Calculated properties

| formula | case | method | shortest bond of Yb (at its best place at the wall) [Å] | Bader charge of Yb (at its best place at the wall) [e] | shortest bond of Yb (in its preferred domain) [Å] | Bader charge of Yb (in its preferred domain) [e] |
|---|---|---|---|---|---|---|
| Yb substituting for Hf at the 180° domain wall on (010) in ferroelectric orthorhombic (Pca2_1) Hf0.5Zr0.5O2 | X2^- mode changes sign across the DW, polar layers unshifted (locally Pbca), [001] layered cation ordering, q = -1, site (0, 0, 0) in the nonpolar reference cell, 1 defect/53 Å² of DW | r²SCAN+rVV10 | 2.15 | 2.21 | 2.14 | 2.21 |
| Yb_Al at the 180° domain wall parallel to (11-20) in hexagonal wurtzite AlN | defect in the 0 charge state, armchair inversion domain wall, 1 defect/107 Å² of wall | r²SCAN+rVV10 | 2.13 | 1.91 | 2.13 | 1.91 |